amorphous Si3N4 with 4.3 NH2 and 4.3 NH per nm², reaction N-H* + SnCl4 → N-SnCl3* + HCl, 1.16 nm² cell | optB88-vdW//r²SCAN+rVV10 (remark: not checked against measurements; its edge-sharing tetrahedra may be unusually reactive; one patch of a glass that a learned potential made; the slab has a lower form) | reaction energy from the separated reactants to the adsorbed products: -0.84 eV | overall reaction energy, separated reactants to separated products: -0.40 eV | by-product desorption energy: 0.44 eV
the reaction Ru(CH3)(CO)2* → Ru(CO)2* + CH3* on Ru(0001) | RPBE//rev-vdW-DF2 (remark: this method puts whole depositions too far uphill) | reaction energy with each species adsorbed separately: -0.10 eV
RhCl(PF3)2* + Zn* → Rh(PF3)2* + ZnCl* on Rh(111) | RPBE//rev-vdW-DF2 (remark: this method puts whole depositions too far uphill) | reaction energy with each species adsorbed separately: -0.56 eV
reaction Ni(dmap)* + H* → Ni* + Hdmap* on Ni(111), Hdmap: 1-dimethylamino-2-propanol, dmap: 1-dimethylamino-2-propoxide | RPBE//rev-vdW-DF2 (remark: this method puts whole depositions too far uphill) | reaction energy with each species adsorbed separately: 1.21 eV
HfO2 in the amorphous state, reaction Hf-O + H2O → Hf-OH + H-O of one molecule with one Hf-O bond, at one 2.08 Å bond picked for a low transition state, with the attacked Hf bonded to 6 O, and the leaving O to 3 Hf at angles of 106° and 147° to the bond | PBE0-D3(BJ) on r²SCAN+rVV10 geometries (remark: the same calculation in r2SCAN+rVV10 missed its lab check on reaction energies; a learned potential made the glass; other bonds change too; the search is unsure in glasses with a metal; the attacked bond doesn't fully break) | energy of the product minus that of the free molecule plus the empty glass: -0.80 eV
amorphous SiO2 with a methylated surface, used as a model of SiOCH, having 2.8 Si-CH3 and 1.4 OH per square nanometer, reaction PhSH → SPh* + H* (by S-H scission, opening one of the surface's Si-O bonds; PhSH = benzenethiol), 1.45 nm² cell | r²SCAN+rVV10 (remark: not checked against measurements; one patch of a glass that a learned potential made; the slab may have a lower form) | reaction energy from the separated reactants to the adsorbed products: -1.23 eV
dissociation of adsorbed CH2C(CH)CH2 into CH2C(C)CH2* and H* on Al-terminated θ-CuAl2(001) | r²SCAN+rVV10//rev-vdW-DF2 (remark: not checked against measurements; the surface itself rearranges) | reaction energy with each species adsorbed separately: 0.60 eV
SiCl2N(CH3)2* → N(CH3)2* + SiCl2* on Si-terminated NiSi2(111) | RPBE//rev-vdW-DF2 (remark: not checked against measurements) | reaction energy with each species adsorbed separately: 0.15 eV
otherwise H-covered 4H-SiC(11-20), reaction SiHCl(g) → SiHCl* (addition to dangling bonds; one Si atom bonds to the bare site) at a bare Si atom, a neighbouring C bears H, 1.07 nm² cell | r²SCAN+rVV10 (remark: not checked against measurements) | reaction energy from separated reactants to product: -2.39 eV
reaction Ti(N(CH3)2)2(NH2)* → Ti(N(CH3)2)2(NH)* + H* on N/Ti-terminated TiN(100) | r²SCAN+rVV10//rev-vdW-DF2 (remark: this method puts whole depositions too far uphill) | reaction energy with each species adsorbed separately: 0.09 eV
H/Si(001)-(2×1) with one subsurface Sn atom under the active site, reaction H* + H* → H2(g) (recombinative desorption) at neighbouring atoms of two dimers in one row (Si-H and Si-H), 2.36 nm² cell | r²SCAN+rVV10 (remark: not checked against measurements) | reaction energy ΔE_r to the isolated products: 2.32 eV | ΔE_rxn (adsorbed products, before desorption): 2.29 eV | product desorption energy: 0.04 eV
elementary step N(CH3)2* → CH3NCH2* + H* on Si-terminated MoSi2(10-11) (hexagonal phase) | optB88-vdW//rev-vdW-DF2 (remark: not checked against measurements) | reaction energy with each species adsorbed separately: -0.16 eV
reaction SiH2OC(CH3)(CHC(CH3)(O))* → acac* + SiH2* on Sc/Si-terminated ScSi(010) (axes c < a < b), acac: acetylacetonate | rev-vdW-DF2 (remark: not checked against measurements; the program warned about an electronic state) | reaction energy with each species adsorbed separately: -0.47 eV
reaction cyclo[CH(SiCl2)CHCHCHCH]* → cyclo[CH(SiCl)CHCHCHCH]* + Cl* on Si-terminated TiSi(210) (axes b < c < a) | rev-vdW-DF2 (remark: not checked against measurements) | reaction energy with each species adsorbed separately: -0.09 eV
dissociation of adsorbed Si2H6 into adsorbed SiH3SiH2 and H on (CH3)3CN-precovered Mo(110) (2.9 (CH3)3CN per nm²), 1.75 nm² cell | RPBE//rev-vdW-DF2 (remark: not checked against measurements; it may split as it lands; an adsorbed state may be short-lived) | reaction energy with each species adsorbed separately: -1.80 eV
TiF4(ads) + AlH3(ads) → AlH3F(ads) + TiF3(ads) on Al-terminated γ-TiAl(110) | rev-vdW-DF2 (remark: this method puts whole depositions too far uphill; a bond is so stretched that an adsorbate may be little more than its pieces) | reaction energy with each species adsorbed separately: 0.13 eV
hydroxylated (-111) surface of monoclinic ZrO2, with 4.5 bridging OH groups per nm², reaction C4H9S* + H2 → BuSH + H* at a full inhibitor layer of butanethiol (bound by BuSH + OH* → C4H9S* + H2O; 3.0 per nm²), 1.33 nm² cell | optB88-vdW//r²SCAN+rVV10 (remark: r2SCAN+rVV10 missed its lab check on layers' densities and losses; the reference surface relaxed to a lower form; the surface rearranged as it relaxed) | reaction energy from the separated reactants to the adsorbed products: 0.73 eV | overall reaction energy, separated reactants to separated products: 2.05 eV | by-product desorption energy: 1.32 eV
reaction Ti(cyclo[CCHCHCHCHCH])(C6H6)* → Ti(C6H6)* + cyclo[CCHCHCHCHCH]* on Si-terminated C54-TiSi2(111) | RPBE//rev-vdW-DF2 (remark: this method puts whole depositions too far uphill) | reaction energy with each species adsorbed separately: -1.14 eV
CH3N* → CH2N* + H* on Ir(111) | RPBE//rev-vdW-DF2 (remark: not checked against measurements) | reaction energy with each species adsorbed separately: 0.33 eV
CH2CCCCH2* → CH2CC* + CH2C* step on ruthenium/silicon-terminated CsCl-type RuSi(110) | r²SCAN+rVV10//rev-vdW-DF2 (remark: not checked against measurements) | reaction energy with each species adsorbed separately: -0.19 eV
reaction Al(C2H5)3* + ScCp2Cl* → Al(C2H5)3Cl* + ScCp2* on Al/Sc-terminated Al3Sc(111) | RPBE//rev-vdW-DF2 (remark: this method puts whole depositions too far uphill) | reaction energy with each species adsorbed separately: 0.65 eV
H transfer to the surface, AlH2(N(CH3)2)* → AlH(N(CH3)2)* + H*, on Al/Ir-terminated IrAl(110) | rev-vdW-DF2 (remark: this method puts whole depositions too far uphill; a bond is so stretched that an adsorbate may be little more than its pieces) | reaction energy with each species adsorbed separately: -0.21 eV
GaN (000-1) surface, 2×2, Ga adatoms, otherwise adsorbate-free, reaction H2O(g) → OH* + H* (dissociative adsorption; OH goes to the Ga adatom and H to the N rest atom) at an adatom and the nearest rest atom (bare Ga and bare N), 1.05 nm² cell | HSE06-D3(BJ)//r²SCAN+rVV10 (remark: not checked against measurements) | reaction energy from separated reactants to product: -3.24 eV
clean Si(001)-2×1, reaction In (second layer) + Si (top layer) → In (top layer) + Si (second layer) (direct exchange between the top two layers; the two bonded atoms swap places directly, with no adatom or vacancy to help), 2.36 nm² cell | HSE06-D3(BJ)//r²SCAN+rVV10 (remark: not checked against measurements; the surface rearranged as it relaxed) | energy of reaction: -0.69 eV
reaction ZrCl2* → ZrCl* + Cl* on Si-terminated ZrSi2(021) (axes c < a < b) | optB88-vdW//rev-vdW-DF2 (remark: this method puts whole depositions too far uphill) | reaction energy with each species adsorbed separately: 0.09 eV
HCl(a) + O(a) → OH(a) + Cl(a) on Co(0001) | rev-vdW-DF2 (remark: not checked against measurements) | reaction energy with each species adsorbed separately: -1.52 eV
a-Al2O3 with an OH site density of 7.2 sites/nm², reaction O-H* + Ru(EtCp)2 → O-Ru(EtCp)* + EtCpH (Ru(EtCp)2 = bis(ethylcyclopentadienyl)ruthenium) at a full inhibitor layer of acetylacetone (enol) (bound by Hacac + OH* → C5H7O2* + H2O; 3.6 per nm²), less one molecule per cell,, 1.11 nm² cell | ωB97M-V//r²SCAN+rVV10 (remark: not checked against measurements; one patch of a glass that a learned potential made; the separated products may be too high; the slab has a lower form) | overall reaction energy, separated reactants to separated products: 2.84 eV
surface reaction Mo(NH2)Cl3(ads) → MoCl3(ads) + NH2(ads) on Mo/N-terminated β-Mo2N(001) | rev-vdW-DF2 (remark: this method puts whole depositions too far uphill) | reaction energy with each species adsorbed separately: 0.68 eV
reaction Co(acac)* → Co* + acac* on Co/Si-terminated CoSi(100), acac: acetylacetonate | rev-vdW-DF2 (remark: this method puts whole depositions too far uphill) | reaction energy with each species adsorbed separately: 0.49 eV
CNH* → CN* + H* on Cu(111) | r²SCAN+rVV10//rev-vdW-DF2 (remark: not checked against measurements) | reaction energy with each species adsorbed separately: -0.32 eV
p-OSG (SiCOH) with 2 CH3 per 3 Si (cell composition Si27C18O45H54), reaction Si-O + HBr → Si-Br + H-O of one molecule with one Si-O bond, at one 1.63 Å bond picked for a low product, with the attacked Si bonded to 3 O and 1 C, and the leaving O to 2 Si at an angle of 151° to the bond | rev-vdW-DF2 on r²SCAN+rVV10 geometries (remark: the same calculation in r2SCAN+rVV10 missed its lab check on reaction energies; the glass is a bond-switching model) | energy of the product minus that of the free molecule plus the empty glass: -0.21 eV
a-TiO2 with an OH site density of 4.1 sites/nm², reaction O-H* + Si(nPr)(OMe)3 → O-Si(nPr)(OMe)2* + MeOH (Si(nPr)(OMe)3 = trimethoxy(propyl)silane), 1.46 nm² cell | HSE06-D3(BJ)//r²SCAN+rVV10 (remark: not checked against measurements; one patch of a glass that a learned potential made) | reaction energy from the separated reactants to the adsorbed products: -0.93 eV | overall reaction energy, separated reactants to separated products: -0.60 eV | ΔE, separated reactants → separated products, annealed surface: -0.76 eV | by-product desorption energy: 0.33 eV